[r2SCAN+rVV10] cubic VAg3S4 [P-43n, No. 218]: modulus of rigidity = 11 GPa, Young's modulus E = 30 GPa
[r2SCAN] hexagonal Ta3K2S6 [P6_3/mcm, No. 193]: modulus of rigidity = 39 GPa, Young's modulus E = 99 GPa
[r2SCAN] Ir2HfIn [I4/mmm]: net spin moment = 0.00 Bohr magnetons per atom
[r2SCAN+U] monoclinic SrMn4P6O24 [P2_1, No. 4]: maximum local magnetic moment = 2.61 μB, magnetization = 0.00 T, min(E_non-FM) − E_FM = -5 meV per magnetic atom
[r2SCAN] monoclinic Ru8ThNd7O24 [Pm, No. 6]: volumetric mass density = 8.26 g/cm3, energy above the convex hull of competing phases = 76 meV atom⁻¹, DOS at the Fermi level = 0.34 per eV per atom
[r2SCAN] cubic Zr3ScN4 [Pm-3m, No. 221]: modulus of rigidity = 172 GPa, Young's modulus E = 420 GPa
[PBEsol] monoclinic Ti10O19 [C2/m, No. 12]: volumetric mass density = 4.03 g/cm3, energy above the convex hull of competing phases = 7 meV atom⁻¹, DOS at the Fermi level = 0.22 per eV per atom
[r2SCAN] chalcopyrite LiGaTe2 [I-42d]: V/N = 30.1 Å³/atom
[PBEsol] ReAlSi [I4mm]: bulk modulus B_0 = 220 GPa
[r2SCAN+rVV10] (111)-oriented cubic PdK8I6 surface [Fm-3m, No. 225]: surface energy γ = 0.27 J/m2
[r2SCAN+U] Ni7Al2O10 [Pmma]: formation energy per atom = -1.79 eV/atom
[r2SCAN] (001)-oriented monoclinic ZrHf2O6 surface [P2_1/c, No. 14], against: InP: IE (semilocal DFT) = 7.58 eV, semilocal electron affinity χ = E_vac − E_C = 3.27 eV
[r2SCAN+rVV10] monoclinic ScK3Te3 [C2/m, No. 12]: weighted surface energy of the Wulff shape = 0.26 J/m2, area fraction of the dominant facet family in the Wulff shape = 39 %, equilibrium morphology flatness = 1.36, elongation of the equilibrium morphology = 1.16, Wadell sphericity of the Wulff polyhedron = 0.89, E_f of a 5 nm nanoparticle = -1.237 eV/atom
[r2SCAN+rVV10] Ga10SbP9 [Cm]: formation energy per atom = -0.45 eV/atom
[HSE06 with spin-orbit coupling where it matters, at 300 K] rhombohedral HfMgN2 [R-3m, No. 166]: hole density-of-states effective mass (HSE06) = 0.79 m₀
[r2SCAN+U] monoclinic NiLi2O3 [C2/c, No. 15]: volumetric mass density = 4.27 g/cm3, energy above the convex hull of competing phases = 90 meV atom⁻¹
[r2SCAN] inverse spinel magnesium aluminium oxide [P4_122, No. 91]: formation energy per atom = -3.26 eV/atom [measured: MgAl2O4 (spinel, Fd-3m): formation enthalpy -552.8 kcal/mol (298 K)]
[r2SCAN] (10-14)-oriented rhombohedral Ni2Co surface [R-3m, No. 166]: work function Φ = 4.91 eV
[r2SCAN] orthorhombic AlMg2 [Fddd, No. 70]: modulus of rigidity = 16 GPa, Young's modulus E = 44 GPa
[r2SCAN+rVV10] Ba3HgTe3 [P4/nmm]: volumetric mass density = 5.85 g/cm3, energy above the convex hull of competing phases = 51 meV atom⁻¹, cohesive energy E_c = 3.89 eV/atom
[r2SCAN] Ba5Ge3 [P4/ncc]: volumetric mass density = 4.91 g/cm3, energy above the convex hull of competing phases = 14 meV atom⁻¹, cohesive energy E_c = 3.37 eV/atom, DOS at the Fermi level = 0.17 per eV per atom
[LDA] orthorhombic Ti2Hf5N8 [Immm, No. 71], compare: mixture: volume in the local-density approximation = 11.13 Å³/atom, LDA-calculated formation enthalpy ΔH_f at 0 K = -2.037 eV/atom
[r2SCAN+rVV10] triclinic BeAg2SiSe2S2 [P1, No. 1]: V/N = 20.4 Å³/atom
[r2SCAN] cubic Al16Rh7Hf6 [Fm-3m, No. 225]: volumetric mass density = 8.10 g/cm3, energy above the convex hull of competing phases = -30 meV atom⁻¹, cohesive energy E_c = 5.47 eV/atom, DOS at the Fermi level = 0.55 per eV per atom